Simulation summary

1. Sc4S3 [Cmmm]: DFT (r2SCAN) 400–700 nm absorption cross section per volume of a sphere in water in the small-particle limit 37 μm²/μm³, 700–1350 nm absorption cross section per volume of a sphere in water in the small-particle limit 6.0 μm²/μm³
2. FrAgF6 [R-3m]: r²SCAN shifted to the HSE06 gap + spin-orbit coupling energy at which direct absorption first reaches 1 per micrometre 3.57 eV, computed offset of the absorption onset above the band gap 0.27 eV, energy at which direct absorption first reaches 10 per micrometre 3.57 eV, direct-transition absorption coefficient α(589 nm) 0.00 per μm, limiting efficiency of a 0.5-micrometre-thick solar cell based on the direct absorption spectrum 0.9 %